Calculated properties

| Compound | System | Method | Remark | Core-level Co 2p3/2 binding-energy shift (relative to the substrate's own line) [eV] | Initial-state part of the Co 2p3/2 shift (relative to the substrate's own line) [eV] | Final-state (screening) part of the Co 2p3/2 shift (relative to the substrate's own line) [eV] |
|---|---|---|---|---|---|---|
| adsorbate-free Co(0001) | surface Co atom (bonded to 9 Co, and to Cl and Mo of the adsorbate; 0.1 Å above the adsorbate-free surface's top heavy atom; one of 2 alike) beside the adsorbed product of the step MoCl3* → MoCl2* + Cl* (earlier: MoCl5 dissociates at its bond to Cl, then the fragment gives Cl to the face), at a coverage of 1.19/nm² | r2SCAN ΔSCF on r2SCAN+rVV10 geometries | its lab check passed, but had no case like this; the product may have lower forms; about the mean of a spin-split line | -0.09 | -0.12 | 0.03 |